DFT results

With AM05, we obtain for a free-standing 2D crystal of PdPtSe₂S₂ (+0.8% biaxial strain in its plane) (remark: doubtful) a hole mass (harmonic mean over directions) of 1.940 m_e.
With DFT (r2SCAN), we obtain for a free-standing 2D crystal of germanium monophosphide (GeP) (-0.5% biaxial strain in its plane) a hole mass (harmonic mean over directions) of 1.638 m_e, an energy relative to the unstrained cell of 0.671 meV/atom and a mean in-plane stress, positive in tension of -0.557 N/m.
Calculations on tin(IV) oxide (SnO₂) (space group No. 137) with DFT-PBE yield a hole mass (harmonic mean over directions) of 1.065 m_e.
Calculations on LaOH (space group Fddd) (at 3 GPa) with r²SCAN+SOC (remark: doubtful) yield a hole mass (harmonic mean over directions) of 1.170 m_e.
With LAK, we obtain for ordered Ga₀.₅Al₀.₅N (space group No. 156) a hole mass (harmonic mean over directions) of 0.728 m_e.
Calculations on ScIn₅N₆ (space group No. 8) with DFT-PBE yield a hole mass (harmonic mean over directions) of 0.228 m_e.
Calculations on alpha-SnCN₂H₅I₃ (space group No. 38) with DFT (r2SCAN) yield a hole mass (harmonic mean over directions) of 0.115 m_e.
With DFT (LDA), we obtain for NaTlF4 (space group R-3m) (remark: doubtful) a hole mass (harmonic mean over directions) of 2.818 m_e.
With GFN1-xTB (tight binding), we obtain for GeSi5 (space group P3m1) (-1% uniaxial strain along [0001]) a hole mass (harmonic mean over directions) of 0.291 m_e, an energy relative to the unstrained cell of 0.970 meV/atom and a uniaxial stress, positive in tension of -1.383 GPa.
Calculations on lanthanum lutetium oxide (LaLuO₃) (space group No. 156) with PBE+D3(BJ) yield a hole mass (harmonic mean over directions) of 1.095 m_e.
Calculations on ordered Hf₀.₅Zr₀.₅O₂ (space group No. 7) (at 16 GPa) with DFT-PBEsol (remark: doubtful) yield a hole mass (harmonic mean over directions) of 1.310 m_e.
Calculations on Zn₂SnO₃ (space group No. 8) with RPBE (remark: doubtful) yield a hole mass (harmonic mean over directions) of 3.441 m_e.
With DFT-PBE, we obtain for Sn₂CdO₃ (space group No. 12) a hole mass (harmonic mean over directions) of 1.836 m_e.
Calculations on SnZrPb₂O₆ (space group No. 99) with DFT (r2SCAN) yield a hole mass (harmonic mean over directions) of 0.697 m_e.
Calculations on Ga₇P₄As₃ (space group No. 8) with DFT-PBE yield a hole mass (harmonic mean over directions) of 0.156 m_e.
Calculations on ScBN₂ (space group No. 12) with DFT (LDA) (remark: doubtful: the gap is so narrow that the bands may be inverted) yield a hole mass (harmonic mean over directions) of 1.381 m_e.
Calculations on GaBP₂ (space group No. 160) (-1.6% biaxial strain in the (0001) plane) with r²SCAN+D3(BJ) yield a hole mass (harmonic mean over directions) of 0.267 m_e.
Calculations on chalcopyrite zinc silicon diarsenide with DFT-PBE yield a hole mass (harmonic mean over directions) of 0.130 m_e.
Calculations on ordered Ge₁.₅Si₁.₅N₄ (space group No. 174) (+0.8% biaxial strain in the (0001) plane) with DFT-PBEsol (remark: doubtful) yield a hole mass (harmonic mean over directions) of 2.995 m_e.
Calculations on aluminum trichloride (AlCl₃) (space group No. 12) (+1.2% biaxial strain in the (001) plane) with PBE+D3(BJ) yield a hole mass (harmonic mean over directions) of 1.635 m_e, an energy relative to the unstrained cell of 1.869 meV/atom and a mean in-plane stress, positive in tension of 1.087 GPa.
Calculations on Hf₂Ge₃O₁₀ (space group No. 12) with LAK (remark: doubtful) yield a hole mass (harmonic mean over directions) of 1.105 m_e.
With PBEsol+D3, we obtain for PbCd₂MgO₄ (space group No. 38) (remark: doubtful) a hole mass (harmonic mean over directions) of 4.267 m_e.
Calculations on HfWO5 (space group C2) (+1.2% biaxial strain in the (100) plane) with SCAN (remark: doubtful) yield a hole mass (harmonic mean over directions) of 3.226 m_e.
With optB88-vdW, we obtain for B₆P₅As (space group No. 8) a hole mass (harmonic mean over directions) of 0.291 m_e.
Calculations on SnLa₂SrO₆ (space group No. 14) with DFT-PBE (remark: doubtful) yield a hole mass (harmonic mean over directions) of 1.797 m_e.
With RPBE, we obtain for SiGeO4 (space group P21) (+3% biaxial strain in the (001) plane, other dimensions held) (remark: doubtful) a hole mass (harmonic mean over directions) of 2.886 m_e.
With DFT (r2SCAN), we obtain for Ti₂ZrBa₃O₉ (space group No. 25) (at 5 GPa) (remark: doubtful) a hole mass (harmonic mean over directions) of 1.289 m_e.
With DFT (LDA), we obtain for GaAsP₂Se₆ (space group No. 4) a hole mass (harmonic mean over directions) of 0.639 m_e.
Calculations on GeSn3O4 (space group Cm) (at 2 GPa) with r²SCAN+rVV10 yield a hole mass (harmonic mean over directions) of 0.787 m_e.
With DFT-PBE, we obtain for chalcopyrite BeSiAs₂ a hole mass (harmonic mean over directions) of 0.218 m_e.
Calculations on NBT (NaBiTi₂O₆) (space group No. 123) with vdW-DF-C09 (remark: doubtful) yield a hole mass (harmonic mean over directions) of 1.624 m_e.
With r²SCAN+SOC, we obtain for ordered BaZr₀.₅Ti₀.₅O₃ (space group No. 123) (+2.4% biaxial strain in the (001) plane) (remark: doubtful) a hole mass (harmonic mean over directions) of 1.359 m_e.